[r2SCAN] AuScSnSeS2 [Cmcm]: E_f = -1.0 eV per atom
[r2SCAN] MgHfAu6 [C2/m]: E_f = -0.4 eV per atom
[r2SCAN] TlCu2TaS4 [Ama2]: E_f = -0.8 eV per atom
[r2SCAN+rVV10] Na2Ag2TiS4 [I-42m]: E_f = -1.0 eV per atom
[r2SCAN] Y3Sc3NiTe2 [P-62m]: E_f = -0.8 eV per atom
[r2SCAN+rVV10] TaNb2Se2S4 [P3m1]: E_f = -1.1 eV per atom
[r2SCAN+U] NiRhRuO6 [P-31c]: E_f = -1.0 eV per atom
[r2SCAN] CaRuIrAs2 [I-4m2]: E_f = -0.7 eV per atom
[r2SCAN] DyCu3S3 [R-3]: E_f = -1.0 eV per atom
[r2SCAN] Rb3Bi(AsO4)2 [P-3m1]: E_f = -1.7 eV per atom
[r2SCAN] V3Cr3As2 [R32]: E_f = -0.3 eV per atom
[r2SCAN] Na4SeO5 [P-1]: E_f = -1.5 eV per atom